When FeSi2 (P4/mmm) (-1% uniaxial strain along [001]) is calculated with LDA, the DOS within ~0.2 eV of E<sub>F</sub> is 0.376 states/eV per atom, the avg. Fermi velocity v<sub>F</sub> is 2.357 10⁵ m/s, the elastic strain energy is 1.581 meV per atom and the applied uniaxial stress (σ > 0 for tension) is -4.630 GPa.
When ScZrCoZn (P4mm, no. 99) ([001]–[100] shear strain: +4.5%) is calculated with r²SCAN (remark: doubtful: two programs disagree under PBEsol), the DOS within ~0.2 eV of E<sub>F</sub> is 0.625 states/eV per atom and the maximum site-projected spin moment is 1.476 μB.
We ran LAK on PtIrSi (F-43m, no. 216) and found that its DOS within ~0.2 eV of E<sub>F</sub> is 0.292 states/eV per atom and its avg. Fermi velocity v<sub>F</sub> is 10.78 10⁵ m/s.
When Ti<sub>3</sub>Sn (Pm-3m, no. 221) (uniaxial ε_[111] = +1%, ε<sub>⊥</sub> = 0) is calculated with vdW-DF-cx, the DOS within ~0.2 eV of E<sub>F</sub> is 1.482 states/eV per atom, the elastic strain energy is 1.038 meV per atom and the applied uniaxial stress (σ > 0 for tension) is 2.373 GPa.
When SrAgSi3 (I4mm) (+1.2% biaxial strain in the (110) plane) is calculated with HSE06, the DOS within ~0.2 eV of E<sub>F</sub> is 0.186 states/eV per atom, the elastic strain energy is 2.149 meV per atom and the mean biaxial stress (tension positive) is 1.446 GPa.
When Cu<sub>2</sub>HgPbSe<sub>2</sub>Te<sub>2</sub> (Fmm2, no. 42) is calculated with r2SCAN+rVV10, the DOS within ~0.2 eV of E<sub>F</sub> is 0.257 states/eV per atom.
We ran LDA (VWN) on Li2Al (Cmmm) and found that its DOS within ~0.2 eV of E<sub>F</sub> is 0.284 states/eV per atom.
We ran r2SCAN+SOC on MgCu4Al (F-43m) (on the lattice of MgCu4In) and found that its DOS within ~0.2 eV of E<sub>F</sub> is 0.461 states/eV per atom.
We ran SCAN+rVV10 on Pt<sub>2</sub>Cu<sub>3</sub>Al<sub>3</sub> (P-62m, no. 189) (in the unit cell of Ni<sub>2</sub>Cu<sub>3</sub>Al<sub>3</sub>) and found that its DOS within ~0.2 eV of E<sub>F</sub> is 0.232 states/eV per atom.
We ran HSE06+D3(BJ) on TaPt2SSe5 (P3m1) (+0.8% biaxial strain in the (0001) plane) and found that its DOS within ~0.2 eV of E<sub>F</sub> is 0.229 states/eV per atom, its elastic strain energy is 1.568 meV per atom and its mean biaxial stress (tension positive) is 1.551 GPa.
We ran r²SCAN on PtNO2F6 (Cmmm) (at 1.5 GPa) and found that its DOS within ~0.2 eV of E<sub>F</sub> is 0.533 states/eV per atom, its spin polarization around the Fermi energy is -93.95 % and its maximum site-projected spin moment is 0.417 μB.
We ran MS-PBEl on Mo<sub>2</sub>NiRh (Cmmm, no. 65) and found that its DOS within ~0.2 eV of E<sub>F</sub> is 0.846 states/eV per atom and its avg. Fermi velocity v<sub>F</sub> is 3.652 10⁵ m/s.
When InCu<sub>2</sub>Sn<sub>4</sub> (R-3m, no. 166) ((11-20)-plane biaxial strain: -2%) is calculated with r²SCAN, the DOS within ~0.2 eV of E<sub>F</sub> is 0.361 states/eV per atom, the elastic strain energy is 4.766 meV per atom and the mean biaxial stress (tension positive) is -1.664 GPa.
We ran LDA on CaScSe2 (R-3m) and found that its DOS within ~0.2 eV of E<sub>F</sub> is 0.500 states/eV per atom and its avg. Fermi velocity v<sub>F</sub> is 4.527 10⁵ m/s.
When YTiIr<sub>2</sub>Al (I-4m2, no. 119) is calculated with r2SCAN+rVV10, the DOS within ~0.2 eV of E<sub>F</sub> is 0.686 states/eV per atom.
We ran r2SCAN+SOC on Cu<sub>5</sub>Sn (F-43m, no. 216) and found that its DOS within ~0.2 eV of E<sub>F</sub> is 0.398 states/eV per atom.